Compound, Space group, System, Functional, Remark, Result
Ti2Rh, I4/mmm, "(110) surface, 8.6 Å film", vdW-DF-cx, -, density of states within about 0.2 eV of the Fermi level 1.215 states/eV per atom
orthorhombic PtNiCu3, Imm2, -, HSE06, -, density of states within about 0.2 eV of the Fermi level 0.360 states/eV per atom
FeCo3Ge, Cmcm, "(001) surface, 5.9 Å film", MS-B86bl, -, density of states within about 0.2 eV of the Fermi level 0.561 states/eV per atom; spin polarisation near the Fermi level -29.62 %; largest spin moment on one atom 3.043 μB
tetragonal Ba2IrO4, I4/mmm, "(100) facet, 10.0 Å thick film", r2SCAN, -, density of states within about 0.2 eV of the Fermi level 0.564 states/eV per atom
tetragonal MgVGe, P4/nmm, "(100) facet, 9.5 Å thick film", AM05, -, density of states within about 0.2 eV of the Fermi level 0.713 states/eV per atom
AuSn4, -, "(010) film, thickness: approx. 12 Å", HISS, doubtful, density of states within about 0.2 eV of the Fermi level 0.405 states/eV per atom
Ca2IrZn6, P-3m1, "(0001) surface, 17.9 Å film", PBEsol, -, density of states within about 0.2 eV of the Fermi level 0.483 states/eV per atom
VSe2, P-6m2, "sheet, 2 layers", LDA, -, density of states within about 0.2 eV of the Fermi level 0.644 states/eV per atom; spin polarisation near the Fermi level -13.40 %; largest spin moment on one atom 0.720 μB